Q: What does r2SCAN give for Mn at the coincidence-site interface formed by Ru(0001) and low (α) quartz SiO2(0001) with O termination (interfacial solute density of one atom per 0.82 nm², 13:4 surface cells in coincidence at 13.9°, SiO2 side strained by -0.9% and -0.9%) (remark: this method missed its lab check; an idealized interface, with no sites tried inside the SiO2; the fracture surfaces are metastable; the bare oxygen-rich face may have a lower form)?
A: The free-surface minus interface segregation energy per solute atom (Rice-Wang, negative = embrittling), with the solute on the Ru fracture surface is 0.92 eV and the change in work of separation per area for cleavage that leaves the solute on ruthenium is 0.18 J/m^2.

Q: What does r2SCAN on HSE06 geometries give for a hydrogen interstitial defect paired with aluminum at the hafnium position (H_i–Al_Hf) in monoclinic hafnium(IV) oxide (charge -1, spin 1/2, about C1 symmetry, nucleus: O with 4 Hf at 2.12 to 2.28 Å, 2.16 Å from the atom with the most spin) (remark: this charge is never the stable one)?
A: The Voronoi spin population of the atom is 0.082 electrons.

Task: estimate the DD-PBE0 result for interstitial O in amorphous InGaZnO4 (at a site where it rests at charge 0 as a peroxide ion, with O bonded to Ga at 2.05 Å, and O bonded to In at 2.15 Å, In at 2.21 Å, In at 2.65 Å, Fermi level at the conduction band minimum, against ½O2) (remark: a learned potential made the glass; not checked against measurements, and a related check on crystals missed; one site in one model).
Answer: formation energy in charge state 0 1.06 eV and formation energy in charge state -2 -1.26 eV

Task: estimate the RPBE//rev-vdW-DF2 result for the reaction MoI* + H* → Mo* + HI* on Si-terminated hexagonal MoSi2(10-11).
Answer: activation barrier from reactants adsorbed at infinite separation 2.35 eV